Computed values

## Br3 I3 K2 S1 [Fmm2], +2.4% biaxial strain in the (001) plane
HSE results
volume per atom: 36.6 Å³ per atom

## As3 Li4 P1 Sr4 [Pm], at 2 GPa
GGA-PBEsol results
direction-averaged hole mass m_h (harmonic mean): 0.308 m_0

## MnNi3Co3Pt [P4mm]
TM results
remark: doubtful: it includes the strain energy of another functional's geometry
formation energy: -0.07 eV/atom

## Cd2 Te7 Zn5 [R3m], -0.5% biaxial strain in the (0001) plane
bond-order (force field) results
volume per atom: 29.0 Å³ per atom

## La1 O12 Sc2 Y5 [P1]
HSE results
calculated band-gap energy: 5.99 eV

## VPd4Si5 [P3m1]
r²SCAN results
DOS within ~0.2 eV of E_F: 0.453 states/eV per atom

## Al1 S4 Sr1 V1 [P4/nbm]
PET-OMat-S (machine-learned potential) results
volume per atom: 24.5 Å³ per atom

## In2 S1 Si1 Te2 [I4mm]
GGA-PBEsol results
remark: doubtful
DOS within ~0.2 eV of E_F: 0.478 states/eV per atom

## C12H12As2S2 [P-1], at 3 GPa
r2SCAN+D3(BJ) results
remark: doubtful
electron effective mass: 1.22 m_0

## MnAl2TiO6 [R3]
r2SCAN+rVV10 results
remark: not the ground state
largest local spin magnetic moment μ_spin: 4.205 μB

## Os3 P6 Sb2 W1 [Cm]
GGA-PBEsol results
volume per atom: 16.1 Å³ per atom

## B3 Cr5 [I4/mcm], +3.38% shear strain between [001] and [100]
LDA results
calculated band-gap energy: 0.00 eV
experiment: unstrained B3 Cr5 (I4/mcm): band gap 0 eV (metallic, no gap)